{"compound": "GdRhSi(110) surface", "space_group": "Pnma, orthorhombic", "system": "7.3 Å thick film", "method": "r2SCAN", "density of states within about 0.2 eV of the Fermi level [states/eV per atom]": 0.664, "spin polarisation near the Fermi level [%]": 5.28, "largest spin moment on one atom [μB]": 6.915}
{"compound": "Sc₆Sb₃AsSe₂(010) surface", "space_group": "C2/m, monoclinic", "system": "5.9 Å thick film", "method": "TASK", "density of states within about 0.2 eV of the Fermi level [states/eV per atom]": 0.447}
{"compound": "Fe5Ni", "space_group": "C2/m", "system": "(010) surface, 14.6 Å film", "method": "HSE03", "remark": "not the ground state", "density of states within about 0.2 eV of the Fermi level [states/eV per atom]": 0.396, "spin polarisation near the Fermi level [%]": -44.06, "largest spin moment on one atom [μB]": 3.270}
{"compound": "Co₃PdNi₂(11-20) surface", "space_group": "P-6m2, hexagonal", "system": "5.1 Å thick film", "method": "vdW-DF2", "density of states within about 0.2 eV of the Fermi level [states/eV per atom]": 1.382, "largest spin moment on one atom [μB]": 1.930}
{"compound": "MoRhCo₂(11-20) surface", "space_group": "P3m1, trigonal", "system": "4.0 Å thick film", "method": "PBEsol", "density of states within about 0.2 eV of the Fermi level [states/eV per atom]": 1.257, "spin polarisation near the Fermi level [%]": -33.26, "largest spin moment on one atom [μB]": 1.930}
{"compound": "AlB2-type ScB₂(10-11) surface", "system": "17.1 Å thick film", "method": "r2SCAN", "density of states within about 0.2 eV of the Fermi level [states/eV per atom]": 0.286}
{"compound": "Ti₃VC₂N₂(010) surface", "space_group": "Cm, monoclinic", "system": "5.9 Å thick film", "method": "r²SCAN+D3(BJ)-ATM", "density of states within about 0.2 eV of the Fermi level [states/eV per atom]": 0.515}
{"compound": "BaMnN3", "system": "(100) film, about 8 Å thick (on the ordered crystal's own axes), with Tc for the outermost Mn", "method": "HSE06", "density of states within about 0.2 eV of the Fermi level [states/eV per atom]": 0.304}
{"compound": "BaZnAlSi₂(100) surface", "space_group": "I-4m2, tetragonal", "system": "8.9 Å thick film", "method": "r2SCAN", "density of states within about 0.2 eV of the Fermi level [states/eV per atom]": 0.253}
{"compound": "Hf₂FeIn(110) surface", "space_group": "P4/mmm, tetragonal", "system": "6.4 Å thick film", "method": "mBEEF", "remark": "doubtful", "density of states within about 0.2 eV of the Fermi level [states/eV per atom]": 0.960}
{"compound": "ScAgZn₂(110) surface", "space_group": "Fm-3m, cubic", "system": "4.5 Å thick film", "method": "r²SCAN+SOC", "density of states within about 0.2 eV of the Fermi level [states/eV per atom]": 0.573}
{"compound": "Pd₅Cu₄", "space_group": "I4/mmm, tetragonal", "method": "vdW-DF3-opt2", "density of states within about 0.2 eV of the Fermi level [states/eV per atom]": 0.789}
{"compound": "AuAg5", "space_group": "P4/mmm", "system": "(101) surface, 11.2 Å film", "method": "PBEsol", "remark": "doubtful", "density of states within about 0.2 eV of the Fermi level [states/eV per atom]": 0.260}
{"compound": "WGe₂(001) surface", "space_group": "Pnma, orthorhombic", "system": "4.3 Å thick film", "method": "r2SCAN", "density of states within about 0.2 eV of the Fermi level [states/eV per atom]": 0.710}
{"compound": "HfZrBi", "space_group": "I4mm, tetragonal", "method": "PBEsol", "density of states within about 0.2 eV of the Fermi level [states/eV per atom]": 0.897, "mean Fermi velocity [10⁵ m/s]": 3.007}
{"compound": "Sc₂SbSe(001) surface", "space_group": "Pnma, orthorhombic", "system": "13.4 Å thick film", "method": "HSE06", "density of states within about 0.2 eV of the Fermi level [states/eV per atom]": 0.721}
{"compound": "HfTi₂Al₄(101) surface", "space_group": "I4/mmm, tetragonal", "system": "16.6 Å thick film", "method": "r2SCAN", "density of states within about 0.2 eV of the Fermi level [states/eV per atom]": 0.790}
{"compound": "TaSn₂(0001) surface", "space_group": "P6₂22, hexagonal", "system": "9.8 Å thick film", "method": "r2SCAN", "density of states within about 0.2 eV of the Fermi level [states/eV per atom]": 0.913}
{"compound": "marcasite-type NiSe₂(100) surface", "space_group": "Pnnm, orthorhombic", "system": "4.8 Å thick film", "method": "MS-PBEl", "density of states within about 0.2 eV of the Fermi level [states/eV per atom]": 0.911}
{"compound": "SrPt2Ge", "space_group": "P63/mmc", "method": "PBEsol", "density of states within about 0.2 eV of the Fermi level [states/eV per atom]": 0.468}
{"compound": "TaSn2S4Se2", "space_group": "C2/m", "method": "rVV10", "density of states within about 0.2 eV of the Fermi level [states/eV per atom]": 0.277, "shear modulus (Hill average) [GPa]": 20.27, "Young's modulus (Hill average) [GPa]": 51.14, "Poisson's ratio (Hill average)": 0.262}
{"compound": "Mn₄FeAl₅(101) surface", "space_group": "P4/mmm, tetragonal", "system": "11.0 Å thick film", "method": "PBEsol", "density of states within about 0.2 eV of the Fermi level [states/eV per atom]": 0.724, "spin polarisation near the Fermi level [%]": -28.82, "largest spin moment on one atom [μB]": 3.605}
{"compound": "La₃Zn₂(101) surface", "space_group": "I4/mmm, tetragonal", "system": "11.0 Å thick film", "method": "r²SCAN+SOC", "density of states within about 0.2 eV of the Fermi level [states/eV per atom]": 1.106}
{"compound": "CrPdP(10-10) surface", "space_group": "P-62m, hexagonal", "system": "21.9 Å thick film", "method": "r2SCAN", "density of states within about 0.2 eV of the Fermi level [states/eV per atom]": 0.312, "spin polarisation near the Fermi level [%]": 16.31, "largest spin moment on one atom [μB]": 3.516}
{"compound": "Sc4TiIr5", "space_group": "P4/mmm", "method": "HSE06", "remark": "doubtful", "density of states within about 0.2 eV of the Fermi level [states/eV per atom]": 0.295}
{"compound": "Pd3Se2", "space_group": "Cmcm", "system": "(100) surface, 7.1 Å film", "method": "r2SCAN", "remark": "doubtful", "density of states within about 0.2 eV of the Fermi level [states/eV per atom]": 0.518}
{"compound": "MoZn3", "space_group": "Pm-3m", "system": "(111) surface, 6.6 Å film", "method": "HSE06", "density of states within about 0.2 eV of the Fermi level [states/eV per atom]": 0.677}
{"compound": "Y₂RuCo(110) surface", "space_group": "Fm-3m, cubic", "system": "11.8 Å thick film", "method": "HSE12s", "density of states within about 0.2 eV of the Fermi level [states/eV per atom]": 0.523, "spin polarisation near the Fermi level [%]": -22.73, "largest spin moment on one atom [μB]": 1.916}
{"compound": "Ti₂CrCN₂(001) surface", "space_group": "Immm, orthorhombic", "system": "13.3 Å thick film", "method": "optB88-vdW", "density of states within about 0.2 eV of the Fermi level [states/eV per atom]": 0.503, "spin polarisation near the Fermi level [%]": 24.01, "largest spin moment on one atom [μB]": 2.017}
{"compound": "Ca₆Pd₂Ge(10-10) surface", "space_group": "P-62m, hexagonal", "system": "20.1 Å thick film", "method": "BEEF-vdW", "density of states within about 0.2 eV of the Fermi level [states/eV per atom]": 0.771}
{"compound": "CuSn₂", "system": "(001) thin film, ≈12-Å-thick layer", "method": "HSE06", "density of states within about 0.2 eV of the Fermi level [states/eV per atom]": 0.386}
{"compound": "RhPdAs(10-10) surface", "space_group": "P-62m, hexagonal", "system": "16.7 Å thick film", "method": "PBEsol", "density of states within about 0.2 eV of the Fermi level [states/eV per atom]": 0.363}